Computed values

r²SCAN predicts that migration of the Ge interstitial in zinc-blende BAs (neutral charge state) (remark: this method missed its lab check) has a ΔE<sub>m</sub> for three-dimensional migration of 2.00 eV. r²SCAN with HSE06 band edges predicts that a Ge-site vacancy (V<sub>Ge</sub>) in Zn<sub>2</sub>GeSiN<sub>4</sub> (P2<sub>1</sub>) has an unpaired-spin count for q = +2 of 0.00, an unpaired-spin count for q = +1 of 1, an unpaired-spin count for q = 0 of 0.00, an unpaired-spin count for q = -1 of 1, an unpaired-spin count for q = -2 of 2 and an unpaired-spin count for q = -3 of 1. HSE06 predicts that BaMnO<sub>2</sub>Se (010) (Cmcm) (Se termination above Ba, from the bulk band edges) has an electron affinity χ of 4.50 eV. r²SCAN predicts that a randomly mixed alloy of Hf<sub>x</sub>Zr<sub>1−x</sub>O<sub>2</sub> (x = 0.25) (Pbca) has an atomic volume of 11.2 Å³ per atom.